Simulation summary

When gaseous Mg(CF3)Cl (name: chloro(trifluoromethyl)magnesium) is calculated with binary-encounter-Bethe (BEB) theory on G0W0 levels//ωB97X-D3(BJ) (remark: not checked against measurements), the total electron ionization cross section at 100 eV is 10.7 Å², the total electron ionization cross section at 200 eV is 9.04 Å², the total electron ionization cross section at 500 eV is 5.61 Å² and the total electron ionization cross section at 1000 eV is 3.49 Å².
We ran binary-encounter-Bethe (BEB) theory on G0W0 levels//ωB97X-D3(BJ) on gaseous GeCl3(NCO) (name: trichloro(isocyanato)germane) (remark: not checked against measurements) and found that its total electron ionization cross section at 100 eV is 16.3 Å², its total electron ionization cross section at 200 eV is 12.9 Å², its total electron ionization cross section at 500 eV is 7.58 Å² and its total electron ionization cross section at 1000 eV is 4.59 Å².